First-principles data

crystal	case	method	remark	longitudinal sound speed along c at open circuit [km/s]
wurtzite-type Al₀.₆₇Sc₀.₃₃N with lanthanum substituted on 4.17% of the cation sites	fully relaxed, single Al₃₀Sc₁₆La₂N₄₈ SQS	HSE	-	8.38
wurtzite Al₀.₇₅Sc₀.₂₅N alloyed with Zn and Hf at 2.08% and 2.08% of the cation sites, respectively	fully relaxed, single Al₃₄Sc₁₂HfZnN₄₈ SQS	r²SCAN+rVV10	-	8.98
wurtzite-type Al₀.₆₇Sc₀.₃₃N with boron substituted on 16.7% of the cation sites	(0001) film, -1% epitaxial strain, one Al₂₄Sc₁₆B₈N₄₈ SQS supercell	r²SCAN+rVV10	not checked against measurements	8.71
indium-doped wurtzite AlN, 16.7% of cation sites, column-ordered along the c direction	Al₄₀In₈N₄₈ periodic cell, no epitaxial constraint, relaxed lattice	GGA-PBEsol	-	9.32
wurtzite GaN alloyed with Sr and Hf at 12.5% and 12.5% of the cation sites, respectively	fully relaxed, single Ga₃₆Sr₆Hf₆N₄₈ SQS	DFT-LDA	not checked against measurements	6.36
wurtzite-type GaN with gadolinium substituted on 8.33% of the cation sites	(0001) film, +1% epitaxial strain, one Ga₄₄Gd₄N₄₈ SQS supercell	DFT-LDA	not checked against measurements	7.22
wurtzite GaN doped with Hf (6.25% of cation sites), charge-compensated by cation vacancies (2.08% of cation sites)	fully relaxed, single Ga₄₄Hf₃N₄₈ SQS	r²SCAN+rVV10	not checked against measurements	7.49
wurtzite Al₀.₇₅Sc₀.₂₅N doped with Zr (12.5% of cation sites), charge-compensated by cation vacancies (4.17% of cation sites)	fully relaxed, single Al₂₈Sc₁₂Zr₆N₄₈ SQS	GGA-PBEsol	-	7.93
w-Zn₀.₆₇Mg₀.₃₃O with 2.08% S on the anion sublattice	fully relaxed, single Zn₃₂Mg₁₆O₄₇S SQS	DFT-LDA	not checked against measurements	6.84
wurtzite Al0.75Sc0.25N with La on 16.7% of the cation sites	stress-free, one quasi-random Al28Sc12La8N48 cell	GGA-PBEsol	-	7.34
wurtzite AlN with Be on 25% of the cation sites and Ti on 25% of the cation sites	stress-free, one quasi-random Al24Be12Ti12N48 cell	GGA-PBEsol	linear only in small strains	8.31
wurtzite AlN alloyed with Mg and Hf at 16.7% and 16.7% of the cation sites, respectively	(0001) film, +3% epitaxial strain, one Al₃₂Mg₈Hf₈N₄₈ SQS supercell	DFT-LDA	not checked against measurements	7.08
wurtzite GaN alloyed with Ca and Nb at 16.7% and 8.33% of the cation sites, respectively	fully relaxed, single Ga₃₆Ca₈Nb₄N₄₈ SQS	HSE	not checked against measurements	6.98
wurtzite AlN with Y on 16.7% of the cation sites, with the dopants filling whole columns along c	stress-free, Al40Y8N48 cell	DFT-LDA	-	9.49
wurtzite-type AlN with scandium substituted on 8.33% of the cation sites	(0001) film, -1% epitaxial strain, one Al₄₄Sc₄N₄₈ SQS supercell	GGA-PBEsol	not checked against measurements	10.37
wurtzite AlN with Ca on 8.33% of the cation sites and Hf on 8.33% of the cation sites	(0001) film at -2% biaxial strain, one quasi-random Al40Ca4Hf4N48 cell	GGA-PBEsol	not checked against measurements	8.96